First-principles data

Task: estimate the r2SCAN+rVV10 result for SrYbSi2P4 (C2).
Answer: bulk modulus K 60 GPa

Task: estimate the r2SCAN+rVV10 result for AgPbI3 (P21/m).
Answer: atomic volume 38.0 A^3/atom